{"compound": "B4PAsSb2", "space_group": "Pmm2, No. 25", "method": "GGA-PBEsol", "remark": "doubtful: the gap is so narrow that the bands may be crossed or inverted", "calculated electronic band gap [eV]": 0.13}